{"formula": "vacant N site near the boundary between Al₂SiO₅ and GaN(0001)", "case": "GaN side of interface 2, the N-face (0001̄) of GaN facing Al₂SiO₅, 0.8 Å in, 3 Ga and 1 Si neighbours", "xc": "HSE06", "remark": "one site in one model; a metastable level; includes a wider rearrangement of the stack; this method missed its lab check", "vertical level above valence band of GaN (charge +3 to +2) [eV]": 1.94, "relaxation energy after the vertical transition (charge +3 to +2) [eV]": 1.14, "vertical level above valence band of GaN (charge +2 to +3) [eV]": -0.23, "relaxation energy after the vertical transition (charge +2 to +3) [eV]": 1.03, "mass-weighted displacement ΔQ between the charge states (+3/+2) [amu^½ Å]": 4.1}
{"formula": "Ga vacancy near the interface of coherently strained Al₀.₂₅Ga₀.₇₅N on GaN(0001)", "case": "3.5 Å inside Al₀.₂₅Ga₀.₇₅N, measured from interface 2 with the N-polar (0001̄) face of GaN, bonded to 4 N", "xc": "HSE06", "remark": "one site in one model; this method missed its lab check", "vertical level above valence band of GaN (charge -2 to -3) [eV]": 2.84, "relaxation energy after the vertical transition (charge -2 to -3) [eV]": 0.73, "vertical level above valence band of GaN (charge -3 to -2) [eV]": 1.54, "relaxation energy after the vertical transition (charge -3 to -2) [eV]": 0.57, "mass-weighted displacement ΔQ between the charge states (-2/-3) [amu^½ Å]": 1.6}